Simulation summary

At the DFT-r2SCAN level, KAuSe₂ in P4/mbm shows a ΔEf of -0.7 eV/atom.

At the DFT-PBEsol level, NaLiCu₂S₂ in Imm2 shows a ΔEf of -0.7 eV/atom.

According to rVV10, LaYLuF₃Br₆ in Cm has a ΔEf of -2.8 eV/atom.

According to DFT-PBEsol, Ta₃Ru₄Al in Cmmm has a ΔEf of -0.5 eV/atom.

According to DFT-PBEsol, SrSnTe₂ in Cm has a ΔEf of -1.0 eV/atom.

At the SevenNet-l3i5+D3(BJ) (machine-learned potential) level, Sc₂SnSi₃O₁₁ in P1 shows a ΔEf of -2.7 eV/atom.

According to DFT (LDA), AuSnBi in F4̄3m has a ΔEf of -0.1 eV/atom.

According to DFT-r2SCAN, CuMg₂GaS₄ in I4̄ has a ΔEf of -1.2 eV/atom.

At the r²SCAN+SOC level, Ir₇Ga in Fm3̄m shows a ΔEf of -0.1 eV/atom.

At the DFT (LDA) level, RbK2TaSe4 in I-42m (remark: doubtful: it includes the strain energy of another functional's geometry) shows a ΔEf of -1.0 eV/atom.

According to DFT-r2SCAN, Ca₄Ag₃AuAs₄ in Imm2 has a ΔEf of -0.9 eV/atom.

At the DFT-r2SCAN level, Cd3Mn3Se4Te2 in P3m1 (remark: not the ground state) shows a ΔEf of -0.7 eV/atom.

At the DFT-HSE06 level, Nb₂MoIr in Fm3̄m (remark: doubtful: it includes the strain energy of another functional's geometry) shows a ΔEf of -0.4 eV/atom.

According to DFT-r2SCAN, K₂SnF₆ in P3̄1m has a ΔEf of -3.0 eV/atom.

According to DFT-HSE06, Sn4Ge3PbSi2 in R3m has a ΔEf of 0.2 eV/atom.

At the DFT-HSE06 level, ordered Si₀.₄Ge₀.₆ in C2/m (remark: doubtful: it includes the strain energy of another functional's geometry) shows a ΔEf of 0.0 eV/atom.

According to DFT-HSE06, CaYS2 in R-3m (remark: doubtful: it includes the strain energy of another functional's geometry) has a ΔEf of -2.2 eV/atom.

According to optB88-vdW, BeZn₃SeS₃ in Pmm2 has a ΔEf of -0.9 eV/atom.

At the PET-OMat-S (machine-learned potential) level, CuHg₂GaS₄ in I4̄2m shows a ΔEf of -0.3 eV/atom.

At the BLYP level, CoGe₂ in C2/m (remark: doubtful: it includes the strain energy of another functional's geometry) shows a ΔEf of 0.2 eV/atom.

At the DFT-r2SCAN level, IrRu in R3̄m shows a ΔEf of 0.0 eV/atom.

At the DFT-r2SCAN level, Cd₂Zn₅Te₇ in R3m shows a ΔEf of -0.5 eV/atom.

According to r²SCAN+D3(BJ), ZrTiVS₆ in P3m1 has a ΔEf of -1.5 eV/atom.

According to SevenNet-l3i5 (machine-learned potential), La2Ni3Ga in P-6m2 has a ΔEf of -0.4 eV/atom.